First-principles data

| compound | symmetry | case | functional | nearest-neighbor distance averaged over all atoms [Å] | slab thickness between the outermost nuclei [Å] | shortest interatomic contact [Å] |
|---|---|---|---|---|---|---|
| PbS(10-10) | No. 186 | 10.7 Å slab | PBE | 2.780 | 9.184 | 2.729 |